First-principles data

| crystal | system | theory | remark | ¹⁷⁷Hf isotropic hyperfine parameter a_iso [MHz] | dipolar ¹⁷⁷Hf hyperfine coupling constant T (A∥ = a_iso + 2T) [MHz] |
|---|---|---|---|---|---|
| baddeleyite-type hafnium oxide | osmium dopant on a hafnium site (Os_Hf), charge -1, spin 1/2, about C1 symmetry, nucleus: Hf with 7 O at 2.03 to 2.26 Å, 3.33 Å from the atom with the most spin | PBEsol on HSE06 geometries | hardly checked against measurements for such a metal; the isotropic part lacks core polarization | 16.7 | 0.73 |